Computed values

When In2AlAs3 (P3m1) is calculated with r2SCAN meta-GGA, the cell parameter a is 4.215 Å and the unit-cell edge length c is 10.34 Å.
When the (0001) facet of D024 TiNi₃ (6.2 Å film) is calculated with GGA-PBE (remark: doubtful), the density of states N(E) averaged over approximately E_F ± 0.2 eV is 0.829 states/eV per atom.